Simulation summary

## MnFeAgAl3 (I4/mmm)
SCAN+rVV10 results
remark: doubtful: the cell isn't fully relaxed
E_form: -0.27 eV per atom

## PtAl5 (P-3m1)
HSE06 hybrid DFT results
E_form: -0.32 eV per atom

## HfTi2Au2NiAl3 (Amm2)
AM05 results
E_form: -0.55 eV per atom

## MoV2S4Se2 (P-3m1)
rVV10 results
E_form: -0.78 eV per atom